Calculated properties

We ran PET-MAD-S 1.6 (machine-learned potential) on N_i⁰ in trigonal Al3Y9N2 (#164) (28-atom cell, μi = μi(pure element)) and found that its formation energy is -4.9 eV. We ran TASK on a (100)-oriented surface of orthorhombic CrWB (#71) (thickness t = 7.6 Å) and found that its density of states N(E) averaged over approximately EF ± 0.2 eV is 0.646 states/eV per atom. When V_Mn⁰ in monoclinic Mn2RaO3 (#12) (periodic cell with 36 atoms) is calculated with vdW-DF2, the net spin magnetic moment per cell is 2.998 μB and the largest on-site spin moment is 4.176 μB. We ran r2SCAN+D3(BJ) on a neutral S vacancy (next to 2 Ti and 1 W) in Ti2WMoS8 (Pmm2) (24-atom cell) and found that its density of states N(E) averaged over approximately EF ± 0.4 eV is 0.414 states/eV per atom. When the (100) surface of Ru2CoAl3 (P4/nmm) (10.4 Å film) is calculated with HISS (remark: doubtful: it includes the strain energy of another functional's geometry), the surface energy per unit area is 2.7 J/m2. When O_S in tetragonal Zn2CdMgS4 (#121) (1 in every 20 substituted) is calculated with r2SCAN meta-GGA, the ΔE_sub is -0.9 eV. We ran HSE06 hybrid DFT on Sn substituting for Mo in MgMoN2 (P63/mmc) (1 in 8) (remark: doubtful: it includes the strain energy of another functional's geometry) and found that its ΔE_sub is 6.8 eV. When Bi_Te (next to 3 Pb and 3 Sn) in triclinic HgSn2Pb3Te6 (#2) (1 in every 18 substituted) is calculated with DFT-LDA (remark: doubtful: it includes the strain energy of another functional's geometry), the ΔE_sub is 1.1 eV.